Computed values

[DD-PBE0 on HSE06 geometries] monoclinic HfO2 (P21/c), Sc incorporated on the Hf sublattice, charge +1, spin 1, about C1 symmetry, nucleus: O with 3 Hf at 2.04 to 2.21 Å, 2.64 Å from the atom with the most spin (remark: a lower, rearranged state exists): isotropic ¹⁷O hyperfine coupling a = -7.39 MHz, axial ¹⁷O hyperfine coupling b (A∥ = a + 2b) = -6.80 MHz, quadrupole coupling eQVzz/h of ¹⁷O = -1.71 MHz, net spin on the atom (in its Voronoi cell) = 0.082 electrons